{"formula": "rhombohedral NiCa4O5", "sg": "No. 166", "case": "transition: Néel", "xc": "r2SCAN+U fit to orders, Monte Carlo", "antiferromagnetic ordering temperature T_N by total-energy mapping [K]": 31}